Simulation summary

crystal, case, theory, remark, "Ge 3d5/2 core ionization energy (relative to the vacuum level of the surface with no adsorbate, calibrated using one experimental peak) [eV]", Ge 3d5/2 core-level shift with respect to the substrate line [eV]
"Si₀.₅Ge₀.₅(100) surface with OH bound to the Si atom and H to the Ge atom of each dimer, on alternating sides of the row", "surface Ge atom (bonded to O, Ge and 2 Si; 2.8 Å below the adsorbate-free surface's top heavy atom) beside reacted F2 (split into 2 × F (on Si)), adsorbed at an areal density of 0.82/nm²", HSE06 ΔSCF on r²SCAN+rVV10 geometries, one random arrangement of the alloy; a 3p hole stands in for the 3d one; other products may be lower, 34.20, 0.78
"Ge(100)-(2×1), with one OH and one H on each dimer, and every OH on the same side of the row", "surface Ge atom (bonded to 3 Ge, and to O of the adsorbate; 2.8 Å below the adsorbate-free surface's top heavy atom) beside reacted O3 (split into O (on Ge) and O2 (on Ge)), coverage 0.78 per nm²", HSE06 ΔSCF on r²SCAN+rVV10 geometries, a 3p hole stands in for the 3d one; other products may be lower, 34.47, 0.51